Calculated properties

At the r2SCAN+rVV10 level, CdI2-type TiBr2 [P-3m1] (on the lattice of TiTe2) shows a density of states within about 0.2 eV of the Fermi energy of 1.119 states/eV per atom and an average Fermi velocity of 2.325 10⁵ m/s.